DFT results

1. reaction RhH(CO)4(g) + SiH4(g) → Rh(SiH3)(CO)4(g) + H2(g): transition-state theory with Eckart tunneling on PW6B95-D3(BJ)//ωB97X-D3(BJ) (remark: not checked against measurements) log₁₀ of the rate coefficient in cm³ molecule⁻¹ s⁻¹ at 100 °C in the high-pressure limit -42.1, log₁₀ of the rate coefficient in cm³ molecule⁻¹ s⁻¹ at 200 °C in the high-pressure limit -36.1, log₁₀ of the rate coefficient in cm³ molecule⁻¹ s⁻¹ at 300 °C in the high-pressure limit -32.0, log₁₀ of the rate coefficient in cm³ molecule⁻¹ s⁻¹ at 400 °C in the high-pressure limit -29.2
2. reaction NbCl5(g) + SiH4(g) → Nb(SiH3)Cl4(g) + HCl(g): transition-state theory with Eckart tunneling on PW6B95-D3(BJ)//ωB97X-D3(BJ) (remark: not checked against measurements) log₁₀ of the rate coefficient in cm³ molecule⁻¹ s⁻¹ at 100 °C in the high-pressure limit -29.4, log₁₀ of the rate coefficient in cm³ molecule⁻¹ s⁻¹ at 200 °C in the high-pressure limit -25.8, log₁₀ of the rate coefficient in cm³ molecule⁻¹ s⁻¹ at 300 °C in the high-pressure limit -23.5, log₁₀ of the rate coefficient in cm³ molecule⁻¹ s⁻¹ at 400 °C in the high-pressure limit -21.8
3. the gas-phase addition WO2Cl2 + Si2H6 → WO(SiH3O)(SiH3)Cl2: transition-state theory with Eckart tunneling on PW6B95-D3(BJ)//ωB97X-D3(BJ) (remark: not checked against measurements; may be far slower at low pressure) log₁₀ of the rate coefficient in cm³ molecule⁻¹ s⁻¹ at 100 °C in the high-pressure limit -29.6, log₁₀ of the rate coefficient in cm³ molecule⁻¹ s⁻¹ at 200 °C in the high-pressure limit -26.5, log₁₀ of the rate coefficient in cm³ molecule⁻¹ s⁻¹ at 300 °C in the high-pressure limit -24.4, log₁₀ of the rate coefficient in cm³ molecule⁻¹ s⁻¹ at 400 °C in the high-pressure limit -23.0
4. gas-phase ligand exchange MoCp(CO)2(NO) + AlCl3 → MoCl(CO)2(NO) + AlCpCl2: transition-state theory with Eckart tunneling on ωB97M-V//ωB97X-D3(BJ) (remark: not checked against measurements; in ωB97M-V at 300 °C it's limited by the products' separation, so only an upper bound) log₁₀ of the rate coefficient in cm³ molecule⁻¹ s⁻¹ at 100 °C in the high-pressure limit -29.9, log₁₀ of the rate coefficient in cm³ molecule⁻¹ s⁻¹ at 200 °C in the high-pressure limit -25.3, log₁₀ of the rate coefficient in cm³ molecule⁻¹ s⁻¹ at 300 °C in the high-pressure limit -22.3, log₁₀ of the rate coefficient in cm³ molecule⁻¹ s⁻¹ at 400 °C in the high-pressure limit -20.1
5. reaction MoOCl4(g) + SiH2Cl2(g) → MoO(SiHCl2)Cl3(g) + HCl(g): transition-state theory with Eckart tunneling on PW6B95-D3(BJ)//ωB97X-D3(BJ) (ωB97X-V for some structures) (remark: not checked against measurements) log₁₀ of the rate coefficient in cm³ molecule⁻¹ s⁻¹ at 100 °C in the high-pressure limit -31.5, log₁₀ of the rate coefficient in cm³ molecule⁻¹ s⁻¹ at 200 °C in the high-pressure limit -27.9, log₁₀ of the rate coefficient in cm³ molecule⁻¹ s⁻¹ at 300 °C in the high-pressure limit -25.5, log₁₀ of the rate coefficient in cm³ molecule⁻¹ s⁻¹ at 400 °C in the high-pressure limit -23.8
6. the gas-phase addition Ta((CH3)3CN)(N(CH3)2)3 + H2 → TaH((CH3)3CNH)(N(CH3)2)3: transition-state theory with Eckart tunneling on ωB97M-V//ωB97X-D3(BJ) (remark: not checked against measurements; may be far slower at low pressure) log₁₀ of the rate coefficient in cm³ molecule⁻¹ s⁻¹ at 100 °C in the high-pressure limit -27.5, log₁₀ of the rate coefficient in cm³ molecule⁻¹ s⁻¹ at 200 °C in the high-pressure limit -24.3, log₁₀ of the rate coefficient in cm³ molecule⁻¹ s⁻¹ at 300 °C in the high-pressure limit -22.1, log₁₀ of the rate coefficient in cm³ molecule⁻¹ s⁻¹ at 400 °C in the high-pressure limit -20.6
7. reaction Zn(CH3)2(g) + Si2H6(g) → Zn(SiH3)(CH3)(g) + SiH3CH3(g): transition-state theory with Eckart tunneling on r²SCAN-D4//ωB97X-D3(BJ) (remark: not checked against measurements) log₁₀ of the rate coefficient in cm³ molecule⁻¹ s⁻¹ at 100 °C in the high-pressure limit -32.7, log₁₀ of the rate coefficient in cm³ molecule⁻¹ s⁻¹ at 200 °C in the high-pressure limit -28.7, log₁₀ of the rate coefficient in cm³ molecule⁻¹ s⁻¹ at 300 °C in the high-pressure limit -26.1, log₁₀ of the rate coefficient in cm³ molecule⁻¹ s⁻¹ at 400 °C in the high-pressure limit -24.2
8. gas-phase silylation Pt(acac)2 + SiH4 → Pt(SiH3)(acac) + Hacac, Hacac: acetylacetone (enol), acac: acetylacetonate: transition-state theory with Eckart tunneling on r²SCAN-D4//ωB97X-D3(BJ) (remark: not checked against measurements; a far lower saddle may exist) log₁₀ of the rate coefficient in cm³ molecule⁻¹ s⁻¹ at 100 °C in the high-pressure limit -26.5, log₁₀ of the rate coefficient in cm³ molecule⁻¹ s⁻¹ at 200 °C in the high-pressure limit -23.5, log₁₀ of the rate coefficient in cm³ molecule⁻¹ s⁻¹ at 300 °C in the high-pressure limit -21.4, log₁₀ of the rate coefficient in cm³ molecule⁻¹ s⁻¹ at 400 °C in the high-pressure limit -20.0
9. gas-phase abstraction reaction of H atoms with RhH(CO)4 to give Rh(CO)4 and H2: transition-state theory with Eckart tunneling on PBE0-D3(BJ)//ωB97X-D3(BJ) (remark: not checked against measurements) log₁₀ of the rate coefficient in cm³ molecule⁻¹ s⁻¹ at 100 °C in the high-pressure limit -10.0, log₁₀ of the rate coefficient in cm³ molecule⁻¹ s⁻¹ at 200 °C in the high-pressure limit -10.1, log₁₀ of the rate coefficient in cm³ molecule⁻¹ s⁻¹ at 300 °C in the high-pressure limit -10.1, log₁₀ of the rate coefficient in cm³ molecule⁻¹ s⁻¹ at 400 °C in the high-pressure limit -10.0
10. gas-phase abstraction Hf(N(CH3)2)4 + H → Hf(CH3NCH2)(N(CH3)2)3 + H2: transition-state theory with Eckart tunneling on ωB97M-V//ωB97X-D3(BJ) (remark: not checked against measurements) log₁₀ of the rate coefficient in cm³ molecule⁻¹ s⁻¹ at 100 °C in the high-pressure limit -12.0, log₁₀ of the rate coefficient in cm³ molecule⁻¹ s⁻¹ at 200 °C in the high-pressure limit -11.7, log₁₀ of the rate coefficient in cm³ molecule⁻¹ s⁻¹ at 300 °C in the high-pressure limit -11.4, log₁₀ of the rate coefficient in cm³ molecule⁻¹ s⁻¹ at 400 °C in the high-pressure limit -11.1
11. gas-phase reaction CH3CH2OH + cyclo[OSiH2OSiH2] → CH3CH2OSiH2OSiH2OH, second reactant: a molecular model of a siloxane ring of two Si; surface modeled: silica: transition-state theory with Eckart tunneling on CCSD(T)//ωB97X-D3(BJ) (remark: not checked against measurements) log₁₀ of the rate coefficient in cm³ molecule⁻¹ s⁻¹ at 100 °C in the high-pressure limit -18.3, log₁₀ of the rate coefficient in cm³ molecule⁻¹ s⁻¹ at 200 °C in the high-pressure limit -17.5, log₁₀ of the rate coefficient in cm³ molecule⁻¹ s⁻¹ at 300 °C in the high-pressure limit -17.0, log₁₀ of the rate coefficient in cm³ molecule⁻¹ s⁻¹ at 400 °C in the high-pressure limit -16.6
12. gas-phase reaction WCl5 + Si(OH)(OSiH3)3 → W(OH)Cl4 + SiCl(OSiH3)3, second reactant: a molecular model of a lone silanol; surface modeled: silica: transition-state theory with Eckart tunneling on PW6B95-D3(BJ)//ωB97X-D3(BJ) (remark: not checked against measurements; strong spin-orbit coupling is left out) log₁₀ of the rate coefficient in cm³ molecule⁻¹ s⁻¹ at 100 °C in the high-pressure limit -21.1, log₁₀ of the rate coefficient in cm³ molecule⁻¹ s⁻¹ at 200 °C in the high-pressure limit -20.3, log₁₀ of the rate coefficient in cm³ molecule⁻¹ s⁻¹ at 300 °C in the high-pressure limit -19.8, log₁₀ of the rate coefficient in cm³ molecule⁻¹ s⁻¹ at 400 °C in the high-pressure limit -19.3
13. gas-phase reaction CoCp(CO) + HOSiH2OSiH2OH → CoH(OSiH2OSiH2OH)Cp(CO), second reactant: a molecular model of a pair of neighbouring silanols; surface modeled: silica: transition-state theory with Eckart tunneling on PBE0-D3(BJ)//ωB97X-D3(BJ) (remark: not checked against measurements; a proton relay through the neighboring OH wasn't searched, and can be far lower; needs a change of spin, so may be far slower) log10 k (k in cm³ molecule⁻¹ s⁻¹, 100 °C, singlet path, high-pressure limit) -29.2, log10 k (k in cm³ molecule⁻¹ s⁻¹, 200 °C, singlet path, high-pressure limit) -26.7, log10 k (k in cm³ molecule⁻¹ s⁻¹, 300 °C, singlet path, high-pressure limit) -25.1, log10 k (k in cm³ molecule⁻¹ s⁻¹, 400 °C, singlet path, high-pressure limit) -23.9
14. gas-phase silylation TiCpCl3 + Si2H6 → Ti(SiH3)CpCl2 + SiH3Cl: transition-state theory with Eckart tunneling on r²SCAN-D4//ωB97X-D3(BJ) (remark: not checked against measurements) log₁₀ of the rate coefficient in cm³ molecule⁻¹ s⁻¹ at 100 °C in the high-pressure limit -43.9, log₁₀ of the rate coefficient in cm³ molecule⁻¹ s⁻¹ at 200 °C in the high-pressure limit -38.0, log₁₀ of the rate coefficient in cm³ molecule⁻¹ s⁻¹ at 300 °C in the high-pressure limit -34.1, log₁₀ of the rate coefficient in cm³ molecule⁻¹ s⁻¹ at 400 °C in the high-pressure limit -31.3
15. gas-phase ligand-exchange reaction WCl6 + Si2H6 → WHCl5 + SiH3SiH2Cl: transition-state theory with Eckart tunneling on r²SCAN-D4//ωB97X-D3(BJ) (remark: not checked against measurements; part of the path wasn't followed, so the barrier may be higher) log₁₀ of the rate coefficient in cm³ molecule⁻¹ s⁻¹ at 100 °C in the high-pressure limit -28.2, log₁₀ of the rate coefficient in cm³ molecule⁻¹ s⁻¹ at 200 °C in the high-pressure limit -25.1, log₁₀ of the rate coefficient in cm³ molecule⁻¹ s⁻¹ at 300 °C in the high-pressure limit -23.1, log₁₀ of the rate coefficient in cm³ molecule⁻¹ s⁻¹ at 400 °C in the high-pressure limit -21.7
16. reaction SiH3N(CH3)2(g) + SiH2Cl2(g) → CH3N(CH3)SiH2SiHCl2(g) + H2(g): transition-state theory with Eckart tunneling on PBE0-D3(BJ)//ωB97X-D3(BJ) (remark: not checked against measurements) log₁₀ of the rate coefficient in cm³ molecule⁻¹ s⁻¹ at 100 °C in the high-pressure limit -41.7, log₁₀ of the rate coefficient in cm³ molecule⁻¹ s⁻¹ at 200 °C in the high-pressure limit -36.2, log₁₀ of the rate coefficient in cm³ molecule⁻¹ s⁻¹ at 300 °C in the high-pressure limit -32.5, log₁₀ of the rate coefficient in cm³ molecule⁻¹ s⁻¹ at 400 °C in the high-pressure limit -29.9
17. gas-phase reaction Hf(CH3)2Cp2 + Si(NH2)4 → Hf(NHSi(NH2)3)(CH3)2Cp + CpH, second reactant: a molecular model of an amino group; surface modeled: silicon nitride: transition-state theory with Eckart tunneling on PW6B95-D3(BJ)//ωB97X-D3(BJ) (remark: not checked against measurements; another of the model's groups binds in the highest saddle, which may lie too low) log₁₀ of the rate coefficient in cm³ molecule⁻¹ s⁻¹ at 100 °C in the high-pressure limit -28.6, log₁₀ of the rate coefficient in cm³ molecule⁻¹ s⁻¹ at 200 °C in the high-pressure limit -26.1, log₁₀ of the rate coefficient in cm³ molecule⁻¹ s⁻¹ at 300 °C in the high-pressure limit -24.4, log₁₀ of the rate coefficient in cm³ molecule⁻¹ s⁻¹ at 400 °C in the high-pressure limit -23.2
18. RhH(CO)3 + H2O → RhH2(OH)(CO)3 (gas phase, oxidative addition): transition-state theory with Eckart tunneling on PBE0-D3(BJ)//ωB97X-D3(BJ) (remark: the same calculation in ωB97M-V missed its lab check on rates; may be far slower at low pressure) log₁₀ of the rate coefficient in cm³ molecule⁻¹ s⁻¹ at 100 °C in the high-pressure limit -35.7, log₁₀ of the rate coefficient in cm³ molecule⁻¹ s⁻¹ at 200 °C in the high-pressure limit -31.0, log₁₀ of the rate coefficient in cm³ molecule⁻¹ s⁻¹ at 300 °C in the high-pressure limit -27.8, log₁₀ of the rate coefficient in cm³ molecule⁻¹ s⁻¹ at 400 °C in the high-pressure limit -25.6
19. reaction YCl3(g) + Si2H6(g) → Y(SiH3)Cl2(g) + SiH3Cl(g): transition-state theory with Eckart tunneling on ωB97M-V//ωB97X-D3(BJ) (remark: not checked against measurements) log₁₀ of the rate coefficient in cm³ molecule⁻¹ s⁻¹ at 100 °C in the high-pressure limit -28.4, log₁₀ of the rate coefficient in cm³ molecule⁻¹ s⁻¹ at 200 °C in the high-pressure limit -25.3, log₁₀ of the rate coefficient in cm³ molecule⁻¹ s⁻¹ at 300 °C in the high-pressure limit -23.3, log₁₀ of the rate coefficient in cm³ molecule⁻¹ s⁻¹ at 400 °C in the high-pressure limit -21.9
20. the gas-phase oxidative addition CuCl + HCl → CuHCl2: transition-state theory with Eckart tunneling on ωB97M-V//ωB97X-D3(BJ) (remark: this method missed its lab check on rates; needs a change of spin, so may be far slower; may be far slower at low pressure; a path in another spin may be far faster) log10 of the HPL rate coefficient (cm³ molecule⁻¹ s⁻¹) on the triplet PES at 100 °C -46.9, log10 of the HPL rate coefficient (cm³ molecule⁻¹ s⁻¹) on the triplet PES at 200 °C -39.3, log10 of the HPL rate coefficient (cm³ molecule⁻¹ s⁻¹) on the triplet PES at 300 °C -34.4, log10 of the HPL rate coefficient (cm³ molecule⁻¹ s⁻¹) on the triplet PES at 400 °C -30.9
21. gas-phase conversion of SiH(CH3)3 to SiHI(CH3)2 via protonolysis by HI with release of CH4: transition-state theory with Eckart tunneling on r²SCAN-D4//ωB97X-D3(BJ) (remark: the same calculation in ωB97M-V missed its lab check on rates) log₁₀ of the rate coefficient in cm³ molecule⁻¹ s⁻¹ at 100 °C in the high-pressure limit -30.6, log₁₀ of the rate coefficient in cm³ molecule⁻¹ s⁻¹ at 200 °C in the high-pressure limit -26.9, log₁₀ of the rate coefficient in cm³ molecule⁻¹ s⁻¹ at 300 °C in the high-pressure limit -24.4, log₁₀ of the rate coefficient in cm³ molecule⁻¹ s⁻¹ at 400 °C in the high-pressure limit -22.7
22. the gas-phase protolysis ScCl3 + N2H4 → Sc(NH2NH)Cl2 + HCl: transition-state theory with Eckart tunneling on PW6B95-D3(BJ)//ωB97X-D3(BJ) (remark: the same calculation in ωB97M-V missed its lab check on rates; overstated, as the saddle lies below the reactants; the pair may be trapped as a complex) log₁₀ of the rate coefficient in cm³ molecule⁻¹ s⁻¹ at 100 °C in the high-pressure limit -13.1, log₁₀ of the rate coefficient in cm³ molecule⁻¹ s⁻¹ at 200 °C in the high-pressure limit -12.8, log₁₀ of the rate coefficient in cm³ molecule⁻¹ s⁻¹ at 300 °C in the high-pressure limit -12.8, log₁₀ of the rate coefficient in cm³ molecule⁻¹ s⁻¹ at 400 °C in the high-pressure limit -12.8
23. gas-phase ligand-exchange reaction RhCl3 + Zn(C2H5)2 → Rh(C2H5)Cl2 + Zn(C2H5)Cl: transition-state theory with Eckart tunneling on PW6B95-D3(BJ)//ωB97X-D3(BJ) (remark: not checked against measurements; a ground state's spin is unsure; overstated, as the saddle lies below the reactants; the pair may be trapped as a complex) log₁₀ of the rate coefficient in cm³ molecule⁻¹ s⁻¹ at 100 °C in the high-pressure limit -10.9, log₁₀ of the rate coefficient in cm³ molecule⁻¹ s⁻¹ at 200 °C in the high-pressure limit -11.7, log₁₀ of the rate coefficient in cm³ molecule⁻¹ s⁻¹ at 300 °C in the high-pressure limit -12.2, log₁₀ of the rate coefficient in cm³ molecule⁻¹ s⁻¹ at 400 °C in the high-pressure limit -12.6
24. the gas-phase abstraction Ir(EtCp)(chd) + H → Ir(cyclo[C(CH2CH2)CHCHCHCH])(chd) + H2, chd: 1,3-cyclohexadiene: transition-state theory with Eckart tunneling on ωB97M-V//ωB97X-D3(BJ) (remark: not checked against measurements) log₁₀ of the rate coefficient in cm³ molecule⁻¹ s⁻¹ at 100 °C in the high-pressure limit -16.4, log₁₀ of the rate coefficient in cm³ molecule⁻¹ s⁻¹ at 200 °C in the high-pressure limit -15.3, log₁₀ of the rate coefficient in cm³ molecule⁻¹ s⁻¹ at 300 °C in the high-pressure limit -14.5, log₁₀ of the rate coefficient in cm³ molecule⁻¹ s⁻¹ at 400 °C in the high-pressure limit -13.9